Calculated properties

Task: estimate the PBEsol+DMFT result for ScMnPt2 in I4/mmm (lattice fixed to that of TiMnPt2).
Answer: long-time d-shell moment in the paramagnet (maximum over sites) 3.718 μ_B and largest instantaneous d-electron local moment 3.838 μ_B

Task: estimate the GGA-PBEsol result for CaPt3Ga4 in P4/mmm (lattice fixed to that of SrPt3Ga4).
Answer: ρ_ab (phonon-limited, 300 K) 17.39 μΩ-cm, 300 K lattice-scattering resistivity along c 28.46 μΩ-cm, total EPC strength λ 0.610 and mean free path l_e of conduction electrons at 300 K 6.161 nm

Q: What does HSE06 hybrid DFT give for NaHgSbSe4 in I-4?
A: The heat of formation is -0.41 eV/atom.

Q: What does GGA-PBEsol give for BaSc2S2Se2 in Cccm?
A: The mean atomic volume is 28.9 Å³/atom.

Task: estimate the GGA-PBEsol result for ScAl2N3 in I-4m2.
Answer: isotropic shear modulus μ (Hill approximation) 69.26 GPa, E_Hill 184.1 GPa, stiffness matrix element C11 329.7 GPa, stiffness matrix element C12 57.40 GPa and stiffness matrix element C13 149.3 GPa

Task: estimate the GGA-PBEsol result for Zr2PtPdAl2 in P-6m2 (lattice fixed to that of Zr2PtPdGa2).
Answer: mean nearest-neighbor separation 2.680 Å and mean Al-site bond distance (CN = 3) 2.576 Å

Task: estimate the AM05 result for MgCd2S3 in P-3m1 (remark: without LO-TO splitting).
Answer: ω_max(Γ) 314 cm^-1

Task: estimate the vdW-DF-cx result for CaHfO3 in R-3c.
Answer: mean atomic volume 12.9 Å³/atom

Task: estimate the HSEsol result for LuCr2Si2 in I4/mmm.
Answer: mean atomic volume 16.4 Å³/atom

Task: estimate the GFN1-xTB (tight binding) result for Ge2Si3 in R3m.
Answer: mean atomic volume 22.9 Å³/atom

Q: What does DFT-LDA give for CdZn2Se3 in Cc (remark: doubtful: it includes the strain energy of another functional's geometry)?
A: The heat of formation is -0.60 eV/atom.

Task: estimate the GGA-PBEsol result for SrRuZnH6 in R3m.
Answer: stiffness matrix element C13 29.66 GPa, stiffness matrix element C33 64.56 GPa, stiffness matrix element C44 1.69 GPa and Poisson's ratio from the Hill-averaged bulk and shear moduli 0.394